Calculated properties

- wurtzite ZnO with a pair of Mg atoms on Zn sites at the 180° domain wall on (21$\bar{3}$0), an IDB* with a kink every 2½ cells, whose step moves those kinks, charge 0, defect at (0.333, 0.667, 0) and (-0.333, 0.333, -0.5) of the non-polar parent's cell, one defect per 89 Å² of wall: r2SCAN+rVV10 (remark: not checked against measurements) overall energy barrier for the domain wall to pass the defect, easier direction 0.518 eV, E$_a$ for domain-wall motion past the defect (overall, hard direction) 0.519 eV, domain-wall motion barrier without the defect, for the same wall area 0.491 eV
- pristine C54 TiSi$_2$(001), surface Ti atom (bonded to 7 Si, and to O of the adsorbate; 0.1 Å above the adsorbate-free surface's top heavy atom) beside intact adsorbed AlMe2(OiPr), coverage 0.64 per nm²: RPBE ΔSCF on r2SCAN+rVV10 geometries (remark: its lab check passed, but had no case like this; the thin slab distorts; the surface is metastable, as it has a lower form; its calibration, in a metal, may not carry over; a bond of the surface opens) Ti 2p3/2 BE (vs. E$_F$, one-point calibration to experiment) 454.14 eV
- gaseous RhF4, name: rhodium tetrafluoride: r2SCAN-D4//ωB97X-D3(BJ) E$_{elec}$(S = 1/2) − E$_{elec}$(S = 3/2) 0.97 eV
- non-crystalline Al$_2$O$_3$ with 7.2 surface OH groups per square nanometer, reaction [C2H2N3]* + Mo(CO)6 → [C2H2N3]Mo(CO)5* + CO at a full inhibitor layer of 1,2,4-triazole (bound by triazole + OH* → C2H2N3* + H2O; 2.7 per nm²), 1.11 nm² cell: r2SCAN+rVV10 (remark: an unconfirmed saddle; one patch of a glass that a learned potential made; the slab has a lower form) d(Mo–N) of the reacting pair at the TS 2.82 Å, d(Mo–C) of the reacting pair at the TS 2.77 Å
- amorphous In-Ga-O with In:Ga = 1:5, O atom (neighbours Ga at 1.77 Å (which has 3 O), Ga at 1.78 Å (4 O); 2.85 Å from the defect) at an O vacancy holding two H (charge +1; as H2; the missing O was bonded to 1 In and 2 Ga; nearest metals Ga at 1.9 Å, Ga at 2.2 Å, In at 2.4 Å, Ga at 3.3 Å and Ga at 3.6 Å): r²SCAN (remark: a learned potential made the glass; this form is never the stable one in HSE06) s-channel spin population in the atom's projector augmented-wave sphere 0.003 electrons, p spin population ρ$_p$ inside the atom's PAW sphere 0.071 electrons
- amorphous In-Zn oxide (In:Zn = 5:1), O atom (neighbours Zn at 2.02 Å (which has 4 O), In at 2.21 Å (6 O), In at 2.22 Å (6 O), In at 2.22 Å (6 O); 2.7 Å from the defect) at an O vacancy holding two H (charge +1; as two H on metals; the missing O was bonded to 3 In; nearest metals In at 2.1 Å, In at 2.1 Å, In at 2.2 Å, Zn at 3.3 Å and Zn at 3.4 Å): r²SCAN (remark: a learned potential made the glass; the structure isn't a minimum in HSE06; this form is never the stable one in HSE06) ¹⁷O isotropic hyperfine coupling constant -25.6 MHz, smallest-magnitude ¹⁷O A-tensor principal component -10.5 MHz, principal ¹⁷O hyperfine coupling constant of intermediate magnitude -10.8 MHz, largest-magnitude principal value of the ¹⁷O hyperfine tensor -55.6 MHz
- cerium-doped tetragonal-phase HfO$_2$ (P42/nmc), doping level 12.5% of cation sites, clamped to the polar phase's (001) plane at +2% biaxial strain, in its own lowest orientation, one quasi-random Hf28Ce4O64 cell: LDA (remark: not checked against measurements; the tetragonal cell is distorted, and is tetragonal only on average) ε$_∞$ (mean) 5.25
- gas-phase protolysis Ir(C2H4)2Cp + HCl → Ir(C2H4)2Cl + CpH: r2SCAN-D4 on a saddle from the learned potential OrbMol-v2 (remark: not checked against measurements; DFT didn't confirm this saddle) singlet transition-state energy without ZPE relative to the free reactants 74.6 kJ mol⁻¹